First-principles data

[r²SCAN] La2Ti2Ge2O11 (space group C2/m): formation energy = -2.9 eV per atom
[r²SCAN] tetragonal double perovskite barium holmium tantalate: density = 7.93 g/cm³, energy above competing phases = -90 meV/atom
[r2SCAN+U] Mn2RhGeO6 (space group R3): states at Fermi level = 0.278 per eV per atom
[r2SCAN+U] Ba2ScWO6 (space group I4/mmm): calculated band gap = 0.8 eV